| compound | space group | case | functional | remark | result |
|---|---|---|---|---|---|
| Ti2Cr | I4/mmm | (101) surface, 5.8 Å film | r2SCAN meta-GGA | - | nearest-neighbor distance averaged over all atoms 2.410 Å; extent of the slab's atomic coordinates along the surface normal 4.669 Å; min. internuclear distance 2.348 Å |
| MnAgNaTe2 | P3m1 | Bi at the Te position (next to 1 Ag and 3 Mn), 1-in-12 replacement | HSE06 hybrid DFT | not the ground state | computed maximum bandgap in the neighbourhood of the Fermi energy 1.092 eV; computed energy gap between occupied and unoccupied states 0.000 eV; net μ_spin per cell 29 μ_B; maximum local spin moment 4.497 μ_B |